Q: What does r2SCAN+rVV10 on rescaled r2SCAN geometries give for S diffusing interstitially in nickel monosilicide (Pnma, no. 62) (host Ni pushed off its site and replaced by S in the relaxed initial state) (remark: not checked against measurements; the small cell strains the saddle, raising its energy; an unconverged hop may be higher; a lower path may have been missed)?
A: The migration barrier for diffusion in three dimensions (without zero-point energy) is 1.60 eV and the migration barrier for diffusion in three dimensions (with zero-point energy from r2SCAN) is 1.59 eV.

Q: What does PBEsol ΔSCF on r2SCAN+rVV10 geometries give for a surface O atom (bonded to 3 Hf, and to Hf of the adsorbate; 1.5 Å below the adsorbate-free surface's top heavy atom) beside the adsorbed product of the step O-H* + O-Hf(NEt2)3* → (O)2Hf(NEt2)2* + HNEt2 (earlier: Hf(NEt2)4 binds at O-H and loses NEt2 as HNEt2) on hydroxylated (-111) surface of monoclinic HfO2 with 2.3 terminal and 2.3 bridging OH groups per nm² (surface concentration Γ = 0.76 nm⁻²) (remark: its lab check passed, but had no case like this; the product may have lower forms)?
A: The core-level O 1s binding energy (from the vacuum level of the adsorbate-free surface, calibrated to one measured line) is 535.48 eV and the core-level O 1s binding-energy shift (relative to the substrate's own line) is 0.13 eV.

Q: What does HSE06 (partly with r2SCAN force constants) + T-matrix and Boltzmann transport give for a F atom occupying an O lattice site (F_{O}) in tetragonal rutile tin dioxide (charge state +1, free-carrier scattering neglected, defect concentration 1 × 10²⁰ cm⁻³, directionally averaged) (remark: the same calculation in r2SCAN missed its lab check on dopants that give free carriers; the defect's scattering is probably a little low)?
A: The lattice thermal conductivity at 300 K (free paths limited by boundaries to 20 nm) is 11.5 W/(m K), the lattice thermal conductivity at 300 K (free paths limited by boundaries to 100 nm) is 21.8 W/(m K) and the lattice thermal conductivity at 300 K (free paths limited by boundaries to 1000 nm) is 34.5 W/(m K).

Q: What does r2SCAN+rVV10 give for wurtzite AlN with In on 33.3% of the cation sites (stress-free, one quasi-random Al32In16N48 cell)?
A: The longitudinal sound speed along c at open circuit is 8.47 km/s.

Task: estimate the DD-r2SCAN result for an O-site vacancy (V_{O}) in m-zirconium dioxide (lowest-energy configuration for each charge state) (remark: not checked against measurements).
Answer: relaxation volume (charge +1, Fermi level at the valence band top) -1.8 Å³ and relaxation volume (charge +1, Fermi level at the conduction band bottom) -1.4 Å³

Task: estimate the HSE06 hybrid DFT result for polar orthorhombic (Pca21) Hf0.5Zr0.5O2 with Pb on 3.12% of the cation sites and compensating vacancies on 1.56% of the O sites (fully relaxed, one Zr16Hf15PbO63 special quasirandom structure (SQS), single-domain, x_1 along the long axis and x_3 along P, with P referenced to fluorite) (remark: not checked against measurements).
Answer: elastic constant C11 346 GPa, elastic constant C22 382 GPa, elastic constant C33 382 GPa, elastic constant C23 122 GPa, elastic constant C13 96 GPa and elastic constant C12 128 GPa

Task: estimate the harmonic transition-state theory on r2SCAN+rVV10//rev-vdW-DF2 result for the reaction CHNH2* → CNH2* + H* on Al/Ni-terminated NiAl(110) (remark: the same calculation in rev-vdW-DF2 missed its lab check on barriers).
Answer: log10 of the forward rate constant in s⁻¹ (200 °C) 6.4, log10 of the forward rate constant in s⁻¹ (300 °C) 7.8, log10 of the forward rate constant in s⁻¹ (400 °C) 8.8 and log10 of the backward rate constant in s⁻¹ (300 °C, per site at unit coverages) 5.8

Task: estimate the PBEsol + Boltzmann transport with a constant mean free path result for Nb3Ga2 (P4/mbm, no. 127) (r2SCAN lattice parameters and atomic positions) (remark: the same calculation in r2SCAN missed its lab check; so anisotropic that a polycrystal's value can lie far from the mean).
Answer: ordinary weak-field Hall coefficient at 295 K (negative if electron-like) (field along a) 5.72 ×10⁻¹⁰ m³/C, ordinary weak-field Hall coefficient at 295 K (negative if electron-like) (field along c) -3.23 ×10⁻¹⁰ m³/C and ordinary weak-field Hall coefficient at 295 K (negative if electron-like) (averaged over directions) 2.73 ×10⁻¹⁰ m³/C

Task: estimate the LAK on r2SCAN geometries result for an O atom (bonded to 1 In and 2 Zn; 3.52 Å from the defect) at an O vacancy holding one H (charge +1; as H on metal; the missing O was bonded to 1 In, 1 Ga and 1 Zn; nearest metals Ga at 1.6 Å, Zn at 2.0 Å, In at 2.4 Å, Zn at 3.5 Å and Zn at 3.7 Å) in amorphous InGaZnO_x (In/Ga/Zn molar ratio 2/1/2) (remark: such values missed their lab check; a learned potential made the glass).
Answer: quadrupole coupling C_Q of ¹⁷O 3.42 MHz

Task: estimate the HSE06 + a hydrogenic model with r2SCAN's band mass result for a Gd atom occupying a Li lattice site (Gd_{Li}) in LiNbO3-type lithium tantalate (remark: the host's gap is unsure; 4f levels left out).
Answer: transition level above valence band (+2/+1) 5.42 eV and transition level below conduction band (+2/+1) 0.06 eV

Q: What does r2SCAN with HSE06 band edges give for an interstitial F atom (F_{i}) in α-gallium(III) oxide (R-3c, no. 167) (remark: a lower state may be missing; a further charge may be stable)?
A: The highest stable charge is 3 e and the lowest stable charge is -1 e.

Task: estimate the HSE06 hybrid DFT result for a near-interface dangling-bond defect on a Si atom bonded to two other Si atoms and one O, in Al-doped HfO2/SiO2 on (001) silicon (in the silicon layer, 0.5 Å away from interface 4 with SiO2, bottom (001) face) (remark: one site in one model; this method failed its lab check).
Answer: transition level above valence band of Si (+1/0) 0.27 eV, transition level below conduction band of Si (+1/0) 0.85 eV, transition level above valence band of amorphous HfO2 (+1/0) 3.83 eV, transition level below conduction band of amorphous HfO2 (+1/0) 1.72 eV, transition level above valence band of amorphous SiO2 (+1/0) 4.08 eV and transition level below conduction band of amorphous SiO2 (+1/0) 3.39 eV

Task: estimate the r2SCAN + transition-state theory with a kT/h prefactor result for near-interface Ge dangling bond (back bonds: 2 Ge, 1 O) in GeO2 on Ge(001) (0.9 Å into the Ge from interface 1, total charge 0, reaction: Ge-H + H2O → Ge-OH + H2) (remark: one path at one site in one model; an end point may not be fully relaxed; more than one step, with one saddle converged; the products have a lower arrangement; not checked against measurements).
Answer: log10 of the zero-point-corrected reverse rate per second (at 125 °C) 7.3 and log10 of the zero-point-corrected reverse rate per second (at 400 °C) 9.8

Q: What does HSE06 hybrid DFT give for a Ti atom occupying a Si lattice site (Ti_{Si}) in sinoite (disilicon dinitride oxide) (charge -2, spin 1, about C1 symmetry, nucleus: Si with 1 O at 1.64 Å and 3 N at 1.64 to 1.75 Å, 3.31 Å from the atom with the most spin) (remark: this charge is never the stable one; the ground state is unsure; the isotropic part lacks core polarization)?
A: The isotropic ²⁹Si hyperfine coupling a is -24.9 MHz and the axial ²⁹Si hyperfine coupling b (A∥ = a + 2b) is -0.83 MHz.

Q: What does r2SCAN+rVV10 on rescaled rev-vdW-DF2 geometries give for Sn in place of one Ir atom 3.8 Å below the Ir(100) surface (remark: the same calculation in rev-vdW-DF2 missed its lab check on pure metals; the real surface reconstructs, unlike this one)?
A: The substitution energy (Sn taken from solid α-Sn, Ir returned to solid Ir) is 0.53 eV.

Q: What does HSE06 on r2SCAN geometries give for an O atom (bonded to 1 In, 2 Ga and 1 Zn at 1.89 to 2.61 Å) in amorphous InGaZnO_x (In/Ga/Zn molar ratio 4/2/3) (sample 2, generated by quenching, no defect introduced) (remark: such values missed their lab check; a learned potential made the glass)?
A: The quadrupole coupling C_Q of ¹⁷O is -3.51 MHz.